Simulation summary

Calculations on Hf2SnO6 (hafnium tin oxide) [No. 13] with r2SCAN yield a formation energy from the elements of -3.1 eV per atom.
With r²SCAN+rVV10, we obtain for Cr2VS3 [P63/mcm] a formation energy from the elements of -1.0 eV per atom.